Computed values

Experiment gives HfN (Fm-3m) a work function of 3.7 eV.
Task: estimate the PBEsol result for a (101̄0)-oriented surface of HfN (P6₃/mmc) (10.8 Å thin film).
Answer: WF 3.82 eV

Q: What does PBE+D4 give for an atomically thin sheet of In₂Te₃ (R3̄m) (1-layer)?
A: The WF is 5.30 eV.

In experiments on Cu (fcc, Fm-3m), the work function is 4.6 eV.
Task: estimate the WC result for a (0001)-oriented surface of hcp Cu (10.3 Å thin film).
Answer: WF 4.90 eV

Q: What does PBEsol give for a (001)-oriented surface of gamma-CuTi (11.8 Å thin film)?
A: The WF is 3.37 eV.

Task: estimate the PBE result for a (112̄0)-oriented surface of ISi₂Y₃ (P3̄m1) (6.2 Å thin film).
Answer: WF 3.09 eV

Q: What does PBEsol give for a (110)-oriented surface of NbRu₂Ti (Fm3̄m) (8.7 Å thin film)?
A: The WF is 4.55 eV.

In the lab, Hf (hcp, P63/mmc) shows a work function of 3.6 eV (polycrystal).
Task: estimate the revPBE result for the (0001) surface of Hf (P6/mmm) (7.1 Å film).
Answer: WF 3.13 eV

Q: What does r²SCAN give for a (001)-oriented surface of Ge₆NbTa₂ (C222) (6.8 Å thin film)?
A: The WF is 4.42 eV.